Calculated properties

[WC] ordered AlP0.5Sb0.5 [R3m], at 2 GPa: calculated min. direct gap = 0.446 eV
[hybrid DFT (HSE06)] Cd2HgZnSe4 [P-4m2]: calculated min. direct gap = 1.155 eV
[hybrid DFT (HSE06)] ordered Ge0.25Si0.75 [R3m], biaxially strained by +1.6% in the (0001) plane, cell otherwise fixed: calculated min. direct gap = 1.510 eV
[vdW-DF3-opt1] CdSiF6 [R-3]: calculated min. direct gap = 5.139 eV
[hybrid DFT (HSE06)] Ga2AlNAs2 [I-4m2], at 2.5 GPa: calculated min. direct gap = 0.774 eV
[LAK] Ag3SbTe3 [R3c]: calculated min. direct gap = 1.285 eV
[hybrid DFT (HSE06)] InGa5Sb6 [P3m1]: calculated min. direct gap = 0.402 eV
[DFT (r2SCAN)] B4NAs2Sb [I-42m], at 0.5 GPa: calculated min. direct gap = 1.760 eV